Relaxed structures from a DFT study of the aqueous oxidation of the In-N bond of InCl2(H2O)-NH2 (a cluster model of InN) by Br2; 3 further explicit waters, multistep oxidation

They can include metastable forms and fragments. Learned potentials proposed many of the starting structures.

The reactants' complex (2 Br, 2 Cl, 10 H, 1 In, 1 N and 4 O atoms, singlet), relaxed in B3LYP-D4 in a continuum of water:
20
pbc="F F F"
O -0.477 -1.817 -0.397
In 0.802 -0.573 0.663
Cl 1.021 -0.757 3.075
Cl 1.749 1.399 -0.388
N 2.679 -1.819 0.274
Br -0.562 4.976 3.591
Br -0.802 2.939 2.396
O -1.119 0.716 1.054
O -2.199 1.51 -1.179
O -1.378 -0.631 -2.59
H -0.041 -2.659 -0.599
H 2.595 -2.764 0.661
H 3.507 -1.39 0.698
H 2.866 -1.916 -0.728
H -1.763 2.317 -1.492
H -1.557 1.035 0.194
H -1.799 0.209 1.528
H -1.903 0.788 -1.798
H -0.621 -0.448 -3.165
H -0.997 -1.116 -1.798

The products' complex (2 Br, 2 Cl, 10 H, 1 In, 1 N and 4 O atoms, singlet), relaxed in B3LYP-D4 in a continuum of water:
20
pbc="F F F"
O 0.067 -1.881 -0.672
In 1.902 1.692 -1.911
Cl 2.435 -0.574 -2.578
Cl -0.422 2.083 -2.489
N -2.153 0.47 -0.145
Br 3.355 3.331 -3.196
Br 2.193 1.976 0.608
O 1.206 -1.158 1.725
O -2.255 -0.751 -0.816
O -1.186 0.055 2.369
H -1.785 0.338 0.848
H 0.496 -1.689 0.196
H -3.098 0.875 -0.099
H -1.547 1.127 -0.674
H 1.819 -0.429 1.524
H 1.705 -1.777 2.281
H -1.331 -1.181 -0.762
H 0.69 -1.532 -1.335
H -0.336 -0.43 2.253
H -1.757 -0.545 2.873

An intermediate (2 Br, 2 Cl, 10 H, 1 In, 1 N and 4 O atoms, singlet), relaxed in B3LYP-D4 in a continuum of water:
20
pbc="F F F"
O 0.061 -0.883 -1.025
In 1.722 0.198 0.139
Cl 3.137 -1.821 -0.053
Cl 3.059 1.499 1.783
N 0.07 1.901 0.21
Br 2.427 1.452 -2.078
Br -1.36 1.929 1.483
O -1.339 -2.235 0.922
O 0.662 -0.732 1.953
O -1.452 1.093 -2.147
H -0.545 -0.268 -1.509
H -1.247 1.331 -3.065
H 0.538 2.809 0.309
H -0.412 1.899 -0.705
H -1.324 -3.204 0.976
H -2.251 -1.976 1.129
H -0.076 -1.347 1.709
H 1.265 -1.243 2.515
H -0.516 -1.426 -0.438
H -2.419 1.025 -2.109

An intermediate (2 Br, 2 Cl, 10 H, 1 In, 1 N and 4 O atoms, singlet), relaxed in B3LYP-D4 in a continuum of water:
20
pbc="F F F"
O 0.506 -1.251 0.854
In -0.514 -0.906 -1.161
Cl -2.001 -0.304 -3.022
Cl 0.292 -3.122 -1.851
N 1.28 0.25 -1.91
Br 2.089 1.517 -0.58
Br 2.888 3.147 1.66
O -2.267 -1.878 -0.044
O 0.243 1.103 2.193
O -1.3 0.919 -0.037
H 0.534 -0.47 1.465
H 1.404 -1.619 0.825
H 2.034 -0.385 -2.196
H 1.042 0.81 -2.736
H -1.98 -2.372 0.744
H -2.905 -1.221 0.285
H -0.135 1.157 3.085
H 0.996 1.737 2.175
H -0.819 1.148 0.8
H -1.386 1.739 -0.549

An intermediate (2 Br, 2 Cl, 10 H, 1 In, 1 N and 4 O atoms, singlet), relaxed in B3LYP-D4 in a continuum of water:
20
pbc="F F F"
O -1.178 0.007 -1.808
In -0.595 1.147 0.015
Cl -2.873 1.733 0.68
Cl 0.102 3.166 -1.182
N 0.356 1.757 2.055
Br 1.742 -2.765 0.681
Br -0.003 3.502 2.736
O 0.056 -2.29 -2.157
O -0.907 -0.884 1.003
O 1.525 0.34 -0.297
H -0.699 -0.872 -1.939
H -1.071 0.504 -2.636
H 0.064 1.101 2.79
H 1.379 1.683 1.988
H 0.561 -2.533 -1.348
H -0.581 -3.012 -2.279
H -1.241 -0.859 1.916
H -0.134 -1.504 1.01
H 1.817 0.374 -1.224
H 1.678 -0.595 -0.006

The reactants' complex (2 Br, 2 Cl, 10 H, 1 In, 1 N and 4 O atoms, singlet), relaxed in B3LYP-D4 in a continuum of water:
20
pbc="F F F"
O -0.234 -1.089 -1.445
In 0.447 -0.822 0.541
Cl 1.335 0.202 2.614
Cl -0.711 -2.786 1.549
N 2.415 -1.902 0.156
Br -1.324 5.51 1.22
Br -1.37 3.142 1.065
O 1.391 1.071 -0.485
O -1.46 0.542 0.849
O -2.567 0.07 -1.467
H -0.3 -2.037 -1.634
H 2.771 -2.36 0.999
H 3.14 -1.254 -0.167
H 2.312 -2.624 -0.563
H -2.029 0.426 0.021
H 0.909 1.383 -1.269
H 1.513 1.852 0.08
H -2.002 0.245 1.6
H -2.548 0.841 -2.053
H -1.688 -0.41 -1.61
